First-principles data

Formula	Space group	Case	Functional	Remark	Result
L12 TaRh3	Pm-3m, #221	In_Ta, 1 out of 8	PBEsol	-	near-Fermi-level density of states (DOS, window half-width ≈ 0.4 eV) 0.679 states/eV per atom
cubic Ag3AsSe4	P-43m, #215	-	MS-PBEl	-	near-Fermi-level density of states (DOS, window half-width ≈ 0.4 eV) 0.393 states/eV per atom
HfTiSb	P4/nmm	-	HSE06	-	near-Fermi-level density of states (DOS, window half-width ≈ 0.4 eV) 0.465 states/eV per atom
VSnSe4	-	S_Se (next to 2 Sn and 1 V) in a sheet, x_S = 4.17%	mBEEF	doubtful: the cells may differ in a second way, such as a distortion that only some of them made, so their differences needn't come from the stated change	near-Fermi-level density of states (DOS, window half-width ≈ 0.4 eV) 0.322 states/eV per atom; degree of spin polarisation around EF 50.08 %; maximum local spin moment 1.766 μB
monoclinic Ag5Al7	Pm, #6	Au_Ag (site 4 of 5), 1 out of 10	vdW-DF3-opt2	-	near-Fermi-level density of states (DOS, window half-width ≈ 0.4 eV) 0.322 states/eV per atom
monoclinic Ca3Pt7Al2	C2/m, #12	neutral Pt_Ca (20-fold site), simulation box of 36 atoms	HSE06	-	near-Fermi-level density of states (DOS, window half-width ≈ 0.4 eV) 0.315 states/eV per atom
AgAl7	P4/mmm	neutral Ag-on-Al antisite (site 3 of 4), 32-atom cell	HSE06	-	near-Fermi-level density of states (DOS, window half-width ≈ 0.4 eV) 0.316 states/eV per atom
monoclinic ZrTiPt2Se6Te2	Cm, #8	-	rev-vdW-DF2	-	near-Fermi-level density of states (DOS, window half-width ≈ 0.4 eV) 0.406 states/eV per atom; enthalpy of mixing ΔH_mix from the P3m1 end members ZrPtSe3Te and TiPtSe3Te 2.211 meV atom⁻¹
cubic Ag3AsO4	P-43n, #218	Na_As, 1 out of 4	HSE06	-	near-Fermi-level density of states (DOS, window half-width ≈ 0.4 eV) 0.316 states/eV per atom
monoclinic Ge2Si3C3	Pm, #6	B_C (site 1 of 3), 1 out of 12	r2SCAN+SOC	-	near-Fermi-level density of states (DOS, window half-width ≈ 0.4 eV) 0.095 states/eV per atom
Ca3ZnAl3Ge2	P31m	-	HSE12s	-	near-Fermi-level density of states (DOS, window half-width ≈ 0.4 eV) 0.270 states/eV per atom
orthorhombic ordered Hf0.25Zr0.75Co	Pmmm, #47	neutral V_Zr (site 2 of 2), simulation box of 32 atoms	HSE06	-	near-Fermi-level density of states (DOS, window half-width ≈ 0.4 eV) 0.672 states/eV per atom
tetragonal Cr8N	P42/mnm, #136	-	HSE12	-	near-Fermi-level density of states (DOS, window half-width ≈ 0.4 eV) 0.472 states/eV per atom
cubic Mn16Al15As	Fm-3m, #225	-	PBEsol	-	near-Fermi-level density of states (DOS, window half-width ≈ 0.4 eV) 0.969 states/eV per atom; degree of spin polarisation around EF -76.46 %; maximum local spin moment 1.706 μB
tetragonal Hf2NbSb	P4/mmm, #123	-	AM05	-	near-Fermi-level density of states (DOS, window half-width ≈ 0.4 eV) 0.692 states/eV per atom
hexagonal ZrNiAuAl	P-6m2, #187	Pd_Ni, 1 out of 8	HSE12s	-	near-Fermi-level density of states (DOS, window half-width ≈ 0.4 eV) 0.360 states/eV per atom